Calculated properties

Task: estimate the DFT-r2SCAN result for VAlB (Cmcm).
Answer: states at the Fermi level per eV per atom of its element (V 3d) 1.29, states at the Fermi level per eV per atom of its element (Al 3p) 0.13 and states at the Fermi level per eV per atom of its element (B 2p) 0.053

Task: estimate the DFT-r2SCAN result for ScCo2Ge (Fm-3m).
Answer: states at the Fermi level per eV per atom of its element (Sc 3d) 0.16, states at the Fermi level per eV per atom of its element (Co 3d) 0.25, states at the Fermi level per eV per atom of its element (Ge 4s) 0.010 and states at the Fermi level per eV per atom of its element (Ge 4p) 0.15

Q: What does DFT-r2SCAN give for MgTi6S12 (C2/m)?
A: The states at the Fermi level per eV per atom of its element (Ti 3d) is 1.20 and the states at the Fermi level per eV per atom of its element (S 3p) is 0.11.

Q: What does DFT-r2SCAN give for MnRuRh$_{4}$ (P4/mmm, tetragonal)?
A: The states at the Fermi level per eV per atom of its element (Mn 3d) is 0.54, the states at the Fermi level per eV per atom of its element (Ru 4d) is 0.99 and the states at the Fermi level per eV per atom of its element (Rh 4d) is 1.06.